Simulation summary

[dielectric-dependent PBE0] Al0.8Ca0.2O1.4 in contact with GaN (remark: a learned potential made the glass): calculated E_g (insulator) = 6.987 eV
[r2SCAN+rVV10] Pd (001)/Bi2O3 (−101) stack (remark: this method failed a lab check: a work of adhesion's change between two substrates): work of separation = 1.21 J/m^2, interfacial work of adhesion (bounded above by 2γ of the metal) = 1.21 J/m^2, contact angle = 115 deg
[r2SCAN+rVV10] ZrS (001) with a Cd (0001) overlayer: work of separation = 0.59 J/m^2, minimum atom–atom distance between film and substrate = 3.12 Å, contact potential difference = 0.43 eV
[r2SCAN] CuS on CdS (0001): interfacial energy γ = 0.73 J/m^2
[r2SCAN+rVV10] Sr (001)/diamond-type C (110) stack: vertical distance across the interface = 2.00 Å
[r2SCAN+rVV10 with HSE06 band edges] bilayer with GeS on top of PtSe2: barrier height for electrons going from PtSe2 to GeS = 0.904 eV
[r2SCAN+rVV10] I-42d CdSiAs2(110) on P-3m1 La2O2S(01-11): work of separation = 0.55 J/m^2, minimum atom–atom distance between film and substrate = 1.66 Å, dipole potential step across the interface = 1.28 eV
[r2SCAN+rVV10 with HSE06 band edges] 1L α-In2Se3 (octahedral In down)/NbSe2 interface (remark: this method failed a lab check: a barrier's change between two contacts, against spectra): barrier height Φ_Bn = 0.377 eV, barrier height Φ_Bp = 1.161 eV
[r2SCAN+rVV10 with HSE06 band edges] K (110)/polar orthorhombic hafnia-type ZrO2 (210) stack: barrier height Φ_Bn = 0.76 eV
[r2SCAN+rVV10] Zr3Te (101) with a Sn (100) overlayer: work of separation = 2.02 J/m^2, minimum atom–atom distance between film and substrate = 2.85 Å, contact potential difference = 0.57 eV
[r2SCAN+rVV10] I4/mmm Sr2TiO4(001) on I-43d Th3P4(100): work of separation = 1.24 J/m^2, minimum atom–atom distance between film and substrate = 2.21 Å, dipole potential step across the interface = -2.14 eV
[r2SCAN+rVV10 with HSE06 band edges] GaP (110)/SiC (110) (F-43m): barrier height for holes going from GaP to SiC = 0.78 eV, barrier height for electrons going from SiC to GaP = 0.77 eV